Calculated properties

tetragonal intermetallic FeCoAl2 (space group P4/mmm) by r2SCAN => Fe 3d partial density of states at the Fermi level per eV per Fe atom 0.58, Co 3d partial density of states at the Fermi level per eV per Co atom 0.21, Al 3p partial density of states at the Fermi level per eV per Al atom 0.089